At the PBE+D3(BJ) level, SrCa3Zn2N4 [Amm2] shows a hole effective mass (harmonic mean over directions) of 0.767 m0.
According to BLYP, Mg3 Pb1 S4 [R3m, No. 160] (remark: doubtful) has a hole effective mass (harmonic mean over directions) of 2.369 m0.
According to TPSS, tetragonal perovskite BaTiO3 (+1% uniaxial strain along [001]) (remark: doubtful) has a hole effective mass (harmonic mean over directions) of 1.272 m0.
According to GGA-PBEsol, HfGeO4 [P-421m] (+1.2% biaxial strain in the (001) plane) has a hole effective mass (harmonic mean over directions) of 1.915 m0, a strain energy of 3.208 meV per atom and a mean in-plane stress σ∥ (positive = tensile) of 4.203 GPa.
According to GGA-PBEsol, C5 Si4 Sn1 [R3m, No. 160] has a hole effective mass (harmonic mean over directions) of 0.576 m0.
At the r2SCAN+D3(BJ) level, Cd1 O4 Sn2 Zn1 [P4mm, No. 99] shows a hole effective mass (harmonic mean over directions) of 0.586 m0.
According to rev-vdW-DF2, Sc4 Se1 Te5 [Cm, No. 8] (remark: doubtful) has a hole effective mass (harmonic mean over directions) of 0.450 m0.
At the GGA-PBEsol level, Ag2 Nb1 O6 Ta1 [R-3, No. 148] shows a hole effective mass (harmonic mean over directions) of 1.676 m0.
According to GGA-PBEsol, YSc3Ga3N7 [R3m] (on the lattice of YSc3In3N7) has a hole effective mass (harmonic mean over directions) of 0.595 m0.
According to PBE+D3(BJ), SrI2 [Fm-3m] (+3% biaxial strain in the (001) plane) has a hole effective mass (harmonic mean over directions) of 0.593 m0, a strain energy of 12.77 meV per atom and a mean in-plane stress σ∥ (positive = tensile) of 1.574 GPa.
According to DFT-LDA, AlTaC2 [P63mc] has a hole effective mass (harmonic mean over directions) of 0.695 m0.
According to SCAN, Ge4 Hf1 O8 Sn1 [P2/m, No. 10] has a hole effective mass (harmonic mean over directions) of 1.335 m0.
At the GGA-PBE level, Cd2 Hg1 Mg2 Te5 [P3m1, No. 156] shows a hole effective mass (harmonic mean over directions) of 0.147 m0.
According to DFT-LDA, Mg2 O3 Zn1 [P3m1, No. 156] has a hole effective mass (harmonic mean over directions) of 1.013 m0.
At the r²SCAN level, GeTiO4 [P312] (remark: doubtful) shows a hole effective mass (harmonic mean over directions) of 2.542 m0.
According to GGA-PBEsol, Se2 Si1 [C2, No. 5] (+2% biaxial strain in the (001) plane) has a hole effective mass (harmonic mean over directions) of 1.208 m0, a strain energy of 4.177 meV per atom and a mean in-plane stress σ∥ (positive = tensile) of 1.138 GPa.